First-principles data

Calculations on the (101̄0) face of ZnPt₂RhSc₄ (R3̄m, No. 166) (6.6 Å thin film) with GGA-PBEsol yield a density of states within about 0.2 eV of the Fermi level of 0.772 states/eV per atom.

Calculations on the (100) face of ZrYAs (I4/mmm, No. 139) (6.1 Å thin film) with HSE06 hybrid DFT yield a density of states within about 0.2 eV of the Fermi level of 0.887 states/eV per atom.

Calculations on Ir₅CrV₄ (P4/mmm, No. 123) with HSE06 hybrid DFT yield a density of states within about 0.2 eV of the Fermi level of 0.753 states/eV per atom.

Calculations on the (101̄0) face of InIrNb (P6̄2m, No. 189) (6.7 Å thin film) with GGA-PBEsol yield a density of states within about 0.2 eV of the Fermi level of 0.886 states/eV per atom.